First-principles data

formula; symmetry; method; result
C6H2Ag2N2O4; No. 78; r2SCAN+rVV10; "average QTAIM charge of Ag 0.69 e; average QTAIM charge of C 0.97 e; average QTAIM charge of O -1.23 e; average QTAIM charge of N -1.28 e; average QTAIM charge of H 0.15 e"
LiBaAlF6; P21/c; r2SCAN; "average QTAIM charge of Li 0.91 e; average QTAIM charge of Ba 1.77 e; average QTAIM charge of Al 2.64 e; average QTAIM charge of F -0.89 e"
Mg2BiLi3O6; No. 12; r2SCAN; "average QTAIM charge of Li 0.91 e; average QTAIM charge of Bi 2.52 e; average QTAIM charge of Mg 1.74 e; average QTAIM charge of O -1.46 e"
RaClF; No. 129; r2SCAN+rVV10; "average QTAIM charge of Ra 1.70 e; average QTAIM charge of Cl -0.83 e; average QTAIM charge of F -0.87 e"
AlRuLa; No. 62; r2SCAN; "average QTAIM charge of La 1.22 e; average QTAIM charge of Ru -2.30 e; average QTAIM charge of Al 1.07 e"
BiGaSr2P; No. 11; r2SCAN+rVV10; "average QTAIM charge of Sr 1.41 e; average QTAIM charge of Ga -0.14 e; average QTAIM charge of Bi -1.05 e; average QTAIM charge of P -1.63 e"
Zr3Ge; No. 86; r2SCAN; "average QTAIM charge of Zr 0.69 e; average QTAIM charge of Ge -2.08 e"
copper(II) selenate; No. 2; r2SCAN+U; "average QTAIM charge of Cu 1.31 e; average QTAIM charge of Se 2.99 e; average QTAIM charge of O -1.07 e"